Simulation summary

When the (Si$_{Hf}$–Nb$_{Hf}$) defect complex in monoclinic HfO$_2$ (P2$_1$/c) (C1-symmetric defect with net charge +1) is calculated with RPBE at r2SCAN's lattice, the average Si–O bond length over 3 bonds to the defect Si is 1.679 Å.